Simulation summary

Formula & System & Theory & Remark & Polar cation–anion offset (out of plane, cation plane no. 1) [Å] & Polar cation–anion offset (out of plane, cation plane no. 2) [Å] & Polar cation–anion offset (out of plane, cation plane no. 3) [Å] & Polar cation–anion offset (out of plane, cation plane no. 4) [Å] & Polar cation–anion offset (out of plane, cation plane no. 5) [Å] & Polar cation–anion offset (out of plane, cation plane no. 6) [Å] \\
\hline
a shorted capacitor of tetragonal (P4mm) KNbO3 (001) between Au(001) electrodes & 16 cation planes thick, ending in NbO2 below and KO above, fcc Au strained to fit the film, abrupt single-domain model, polarized toward the top interface, reached by spontaneous reversal from the opposite polarity, planes counted from the interface that the polarization points away from & r2SCAN+rVV10 & not checked against measurements & 0.22 & 0.12 & 0.20 & 0.15 & 0.20 & 0.15 \\
a shorted capacitor of wurtzite Zn0.67Mg0.33O (0001) between Ti-ended TiC(111) electrodes & 8 cation planes thick, ordered alloy with zigzag chains of the rarer cation, rock-salt TiC strained to fit the film, single domain, planes counted from the interface that the polarization points away from & r2SCAN+rVV10 & not checked against measurements; the electrode is strained by up to 6.1%; an interface reacted & 0.68 & 0.67 & 0.65 & 0.64 & 0.63 & 0.62 \\